With DD-RSH-CAM, we obtain for interstitial titanium (Ti_i) in ordered Mg0.75Cd0.25Te (P-43m) (alloy with ordered site occupancies) (remark: a lower state may be missing; a further charge may be stable; this method missed its lab check) a highest stable charge of 2 e and a lowest stable charge of 0.00 e.